Calculated properties

C-type (bixbyite) Y$_2$O$_3$(111) without adsorbates, surface Y atom (bonded to 5 O, and to O of the adsorbate; 0.8 Å below the adsorbate-free surface's top heavy atom) beside reacted hexafluoroacetylacetone (enol) (split into C5HF6O2 (on Y) and H (on O)), areal coverage of 0.52 per square nanometer by r2SCAN ΔSCF on r2SCAN+rVV10 geometries (remark: its lab check passed, but had no case like this; other products may be lower; less sure for a transition metal in a compound) -> Y 3d5/2 core-level shift with respect to the substrate line 0.46 eV, Y 3d5/2 BE shift from the substrate line (initial-state part only) 0.35 eV, core-hole screening contribution to the Y 3d5/2 BE shift relative to the substrate signal 0.11 eV